DFT results

We ran HSE06 hybrid DFT on an Al_{Sr}^0 center in Al4NiPt3Sr2 (space group P-4m2) (30-atom cell, from the pure elements) (remark: doubtful: it includes the strain energy of another functional's geometry) and found that its formation energy is 2.09 eV.
We ran PET-OMat-S (machine-learned potential) on a V_{Ga}^0 center (12-fold site) in Ga5IrSc3 (space group P31m) (27-atom cell, from the pure elements) and found that its formation energy is 2.22 eV.